Compound; System; Theory; Remark; Result
Sb_4 on H-terminated Si(100)-(2×1), one H per dimer atom; lowest flat-lying form; r2SCAN+rVV10; the flat form isn't level; "shortest Sb-Sb distance in the cluster 2.77 Å; distance to the nearest surface H atom 2.96 Å; Bader net charge on the supported cluster (positive = electron-deficient) 0.08 e; Hirshfeld-partitioned net spin moment on the supported cluster 0.0 μB; metal–support adhesion energy of the whole cluster, with the free cluster held in its adsorbed shape (positive if bound) 0.50 eV"
a 3-atom Sb cluster on bare WC(0001), ending in W; lowest flat-lying form; r2SCAN+rVV10; -; "shortest Sb-Sb distance in the cluster 3.50 Å; distance to the nearest surface W atom 2.73 Å; Bader net charge on the supported cluster (positive = electron-deficient) -0.86 e; Hirshfeld-partitioned net spin moment on the supported cluster 0.0 μB; metal–support adhesion energy of the whole cluster, with the free cluster held in its adsorbed shape (positive if bound) 12.30 eV"
a 4-atom Sb cluster on Co(0001); lowest heaped or upright form; RPBE; -; "shortest Sb-Sb distance in the cluster 2.94 Å; distance to the nearest surface Co atom 2.51 Å; Bader net charge on the supported cluster (positive = electron-deficient) 0.23 e; Hirshfeld-partitioned net spin moment on the supported cluster 0.1 μB; metal–support adhesion energy of the whole cluster, with the free cluster held in its adsorbed shape (positive if bound) 3.83 eV"